First-principles data

Compound; System; Functional; Remark; Reaction barrier measured from the adsorbed reactant [eV]
decomposition of adsorbed MoO₂Cl₂ to adsorbed MoOCl₂ and adsorbed O on silicon-terminated tetragonal MoSi₂(112) with 16.9 extra silicon atoms preadsorbed per square nanometer; supercell area of 1.24 nm²; rev-vdW-DF2; "this method missed its lab check on clean surfaces' barriers; the surface itself rearranges; the layer rearranges into a lower form than its reference; the layer has a lower arrangement that the search missed; the saddle has no imaginary mode on a rigid slab; counts from the reactant's rearranged layer; the top may be too high, as its layer is in a higher form than the reactant's; the saddle is mainly another motion than the bond's breaking; further bonds break past the saddle"; 0.13
the reaction CHOH* → CH* + OH* on Ir(111); -; optB88-vdW//rev-vdW-DF2; the same calculation in rev-vdW-DF2 missed its lab check; 0.62
dissociation of adsorbed NH₂ into adsorbed NH and H on Co(0001); -; RPBE//rev-vdW-DF2; -; 0.81
SiFI* → SiF* + I* on the Ni/Si-terminated NiSi(010) surface (lattice parameters b < a < c); -; r2SCAN+rVV10//rev-vdW-DF2; the same calculation in rev-vdW-DF2 missed its lab check; 0.32